crystal, case, theory, remark, overlayer-induced change in work function ΔW [eV]
bare Ta(110) substrate, "ordered monolayer of the carboxylic acid C8H8O2 (R-COOH → RCOO* + ½ H2, R = benzyl), 4.35 molecules per square nanometre, with 2 in the computational cell", optB88-vdW on rev-vdW-DF2 geometries, "this kind of calculation missed its lab check; such changes were mostly too negative; noisy by about 0.05 eV; a carboxylate has bent over, and binds through its carbon too", -1.32
bare Co(0001) substrate, "ordered monolayer of the phosphonic acid C12H11O3P (R-PO(OH)2 → RPO3H* + ½ H2, R = biphenyl-4-yl), 3.17 molecules per square nanometre, with 1 in the computational cell", optB88-vdW on rev-vdW-DF2 geometries, this kind of calculation missed its lab check; such changes were mostly too negative; noisy by about 0.05 eV, -1.54